According to PBEsol, the InSnSb (11-20) surface (R3m) (slab thickness = 8.5 Å) has a near-Fermi-level density of states (DOS, window half-width ≈ 0.2 eV) of 0.354 states/eV per atom. At the r²SCAN level, lead diselenide (PbSe2) (I4/mcm) shows a calculated electronic gap between occupied and empty levels of 0.059 eV. At the PBEsol level, the HgZn4SeTe4 (010) surface (Cm) (slab thickness = 8.6 Å) shows a surface formation energy of 0.3 J/m2. At the SG4 level, the VW2GeSi5 (010) surface (Fmm2) (slab thickness = 6.8 Å) shows a workfunction of 4.4 eV.